First-principles data

When La3Ru4Si12 (space group Cmce, #64) is calculated with r2SCAN meta-GGA, the average atomic basin volume of lanthanum from Bader analysis is 19.4 Å^3, the average atomic basin volume of ruthenium from Bader analysis is 18.7 Å^3 and the average atomic basin volume of silicon from Bader analysis is 15.8 Å^3.

When Na2ZrBr6 (space group P-31m, #162) is calculated with r2SCAN+rVV10, the average atomic basin volume of sodium from Bader analysis is 9.3 Å^3, the average atomic basin volume of zirconium from Bader analysis is 12.7 Å^3 and the average atomic basin volume of bromine from Bader analysis is 39.7 Å^3.

When Nb3Mo3AlSn (space group R3, #146) is calculated with r2SCAN meta-GGA, the average atomic basin volume of niobium from Bader analysis is 15.8 Å^3, the average atomic basin volume of molybdenum from Bader analysis is 18.6 Å^3, the average atomic basin volume of aluminum from Bader analysis is 12.1 Å^3 and the average atomic basin volume of tin from Bader analysis is 19.7 Å^3.

When BaAg2Al3 (space group P6/mmm) is calculated with r2SCAN meta-GGA, the average atomic basin volume of barium from Bader analysis is 25.4 Å^3, the average atomic basin volume of silver from Bader analysis is 24.1 Å^3 and the average atomic basin volume of aluminum from Bader analysis is 18.5 Å^3.

When CaGd4ON4 (space group I4/m, #87) is calculated with r2SCAN meta-GGA, the average atomic basin volume of calcium from Bader analysis is 12.0 Å^3, the average atomic basin volume of gadolinium from Bader analysis is 15.2 Å^3, the average atomic basin volume of oxygen from Bader analysis is 14.9 Å^3 and the average atomic basin volume of nitrogen from Bader analysis is 16.1 Å^3.

We ran r2SCAN+U+rVV10 on RbTlCuBr6 (space group P1) and found that its average atomic basin volume of rubidium from Bader analysis is 29.3 Å^3, its average atomic basin volume of thallium from Bader analysis is 20.0 Å^3, its average atomic basin volume of copper from Bader analysis is 13.0 Å^3 and its average atomic basin volume of bromine from Bader analysis is 38.2 Å^3.

When Ba8As5At (space group I-4, #82) is calculated with r2SCAN+rVV10, the average atomic basin volume of barium from Bader analysis is 29.5 Å^3, the average atomic basin volume of arsenic from Bader analysis is 44.6 Å^3 and the average atomic basin volume of astatine from Bader analysis is 49.5 Å^3.

When Ta6FeIn (space group Pm-3, #200) is calculated with r2SCAN meta-GGA, the average atomic basin volume of tantalum from Bader analysis is 17.6 Å^3, the average atomic basin volume of iron from Bader analysis is 15.6 Å^3 and the average atomic basin volume of indium from Bader analysis is 19.4 Å^3.